| compound | space group | functional | result |
|---|---|---|---|
| PaO2Cl | P6_3/mmc | r²SCAN+rVV10 | energy above the convex hull of competing phases 49 meV per atom |
| FeAuO2 | R-3m | r²SCAN | E_form -1.05 eV atom⁻¹ |
| Cs3PtI | R-3 | GGA-PBE | E_form -0.63 eV atom⁻¹ |
| Zr5B4Cl | P-3m1 | GGA-PBE | E_form -0.85 eV atom⁻¹ |